Calculated properties

We ran r2SCAN on an O atom (bonded to 2 Ga and 1 Zn; 3.45 Å from the defect) at interstitial H (charge +1; as a hydroxyl; nearest metals Ga at 2.5 Å, Ga at 2.5 Å, Zn at 2.6 Å, In at 2.9 Å and In at 3.2 Å) in amorphous InGaZnO4 of low density (4.75 g/cm³) (remark: not checked against measurements; a learned potential made the glass; the structure isn't a minimum in HSE06; without the cell's charged background, about 0.2 eV higher per unit of positive charge; with the core hole its sign may differ) and found that its initial-state O 1s binding-energy shift (relative to its element's mean in the defect-free film) is 0.30 eV and its initial-state O 1s binding-energy shift (relative to the same atom without the defect) is 0.15 eV.